DFT results

## Pd3Sn (P-6m2), (0001)-plane biaxial strain: +2.4%, cell clamped out of plane
revTPSS results
remark: doubtful
density of states within about 0.2 eV of the Fermi energy: 0.705 states/eV per atom

## TaTi2S4Se2 (P-3m1)
optB88-vdW results
density of states within about 0.2 eV of the Fermi energy: 0.344 states/eV per atom

## WMo3Ag2Pt2 (Pmm2)
PBEsol results
density of states within about 0.2 eV of the Fermi energy: 0.555 states/eV per atom

## Zr6NiZn (Pm-3), +1.6% uniaxial strain along [111]
PBEsol results
density of states within about 0.2 eV of the Fermi energy: 1.279 states/eV per atom
E(ε) − E(0): 0.633 meV/atom
uniaxial tensile stress (negative in compression): 0.774 GPa

## MgIn2TiO6 (P4/mmm)
PBEsol results
density of states within about 0.2 eV of the Fermi energy: 0.232 states/eV per atom

## Cu
PBEsol results
density of states within about 0.2 eV of the Fermi energy: 0.303 states/eV per atom
Fermi-surface average of v_F: 10.78 10⁵ m/s

## ZrTaC2 (R-3m), +2.4% shear strain between [0001] and [1-100]
PBE results
density of states within about 0.2 eV of the Fermi energy: 0.292 states/eV per atom
Fermi-surface average of v_F: 7.118 10⁵ m/s
E(ε) − E(0): 4.972 meV/atom
τ: 5.449 GPa

## WMo2 (Fmmm)
r2SCAN results
density of states within about 0.2 eV of the Fermi energy: 0.511 states/eV per atom
Fermi-surface average of v_F: 7.704 10⁵ m/s

## NiV2S4 (C2/m), strained +3.38% in shear between [100] and [010]
r2SCAN results
density of states within about 0.2 eV of the Fermi energy: 0.698 states/eV per atom

## PtAg3Sn4 (P2/m)
r2SCAN+rVV10 results
density of states within about 0.2 eV of the Fermi energy: 0.343 states/eV per atom

## B2 CuZr, [110] axis strained uniaxially by +1.6%
PBE results
density of states within about 0.2 eV of the Fermi energy: 1.272 states/eV per atom
Fermi-surface average of v_F: 3.029 10⁵ m/s
degree of spin polarisation around E_F: -7.89 %
highest spin magnetic moment among all atomic sites: 0.170 Bohr magnetons
E(ε) − E(0): 1.129 meV/atom
uniaxial tensile stress (negative in compression): 1.232 GPa

## L12 PdCo3
PBEsol results
density of states within about 0.2 eV of the Fermi energy: 1.154 states/eV per atom
Fermi-surface average of v_F: 2.883 10⁵ m/s
degree of spin polarisation around E_F: -75.36 %
highest spin magnetic moment among all atomic sites: 1.818 Bohr magnetons

## NaMoSO (R3m), +2% biaxial strain in the (0001) plane
PBEsol results
density of states within about 0.2 eV of the Fermi energy: 0.424 states/eV per atom
Fermi-surface average of v_F: 4.436 10⁵ m/s
E(ε) − E(0): 7.082 meV/atom
average in-plane stress (σ_xx + σ_yy)/2 (tensile > 0): 4.166 GPa

## RuCo5 (P2/m), [010] axis strained uniaxially by +1%
revPBE results
density of states within about 0.2 eV of the Fermi energy: 1.352 states/eV per atom
degree of spin polarisation around E_F: -46.40 %
highest spin magnetic moment among all atomic sites: 1.834 Bohr magnetons

## NiAs-type CrSb (P63/mmc)
LDA results
density of states within about 0.2 eV of the Fermi energy: 0.553 states/eV per atom
Fermi-surface average of v_F: 4.704 10⁵ m/s
degree of spin polarisation around E_F: 24.66 %
highest spin magnetic moment among all atomic sites: 2.955 Bohr magnetons
measured: ordered moment = 2.8 μB (NiAs type, for Cr, neutron diffraction)

## CdSbSnBr (Pmmn)
PBEsol+SOC results
density of states within about 0.2 eV of the Fermi energy: 0.286 states/eV per atom

## VMo2Si6 (Fmmm), ε_biax = +3% in the (100) plane
PBE results
density of states within about 0.2 eV of the Fermi energy: 0.363 states/eV per atom
E(ε) − E(0): 33.74 meV/atom
average in-plane stress (σ_xx + σ_yy)/2 (tensile > 0): 12.62 GPa

## ScVZn2 (P4/mmm), lattice parameters set to ScVCu2 values
PBE results
density of states within about 0.2 eV of the Fermi energy: 0.868 states/eV per atom
Fermi-surface average of v_F: 1.666 10⁵ m/s

## CdFeO2 (P4/mmm), at 1.5 GPa
PBEsol results
density of states within about 0.2 eV of the Fermi energy: 0.506 states/eV per atom
Fermi-surface average of v_F: 3.588 10⁵ m/s
degree of spin polarisation around E_F: -62.96 %
highest spin magnetic moment among all atomic sites: 2.874 Bohr magnetons

## LaBi2 (Cmmm), lattice parameters set to LaSn2 values
PBE results
density of states within about 0.2 eV of the Fermi energy: 0.437 states/eV per atom

## SiC (Pmm2)
PBE results
density of states within about 0.2 eV of the Fermi energy: 0.146 states/eV per atom

## AuNiBi2 (P-3m1)
WC results
density of states within about 0.2 eV of the Fermi energy: 0.483 states/eV per atom
Fermi-surface average of v_F: 6.033 10⁵ m/s

## NbS2, 2D slab
PBE results
density of states within about 0.2 eV of the Fermi energy: 0.623 states/eV per atom

## Hf3S2Se3Te (P3m1), ε_biax = -1.2% in the (0001) plane
PBE+SOC results
density of states within about 0.2 eV of the Fermi energy: 0.158 states/eV per atom